First-principles data

Compound; Space group; Method; Result
Li3ErY2Se6; C2/m; r²SCAN; "nearest-neighbour Er–Se distance 2.83 Å; nearest-neighbour Li–Se distance 2.83 Å; nearest-neighbour Y–Se distance 2.86 Å"
Na3Y2NpSe6; C2/m; r²SCAN+rVV10; "nearest-neighbour Y–Se distance 2.87 Å; nearest-neighbour Np–Se distance 2.93 Å; nearest-neighbour Na–Se distance 2.97 Å"
BiTiGeO6; P-31c; r²SCAN; "nearest-neighbour Ge–O distance 1.89 Å; nearest-neighbour Ti–O distance 1.95 Å; nearest-neighbour Bi–O distance 2.27 Å"
TiCrPdO6; P42nm, tetragonal; r²SCAN; "nearest-neighbour Cr–O distance 1.89 Å; nearest-neighbour Ti–O distance 1.92 Å; nearest-neighbour Pd–O distance 1.98 Å"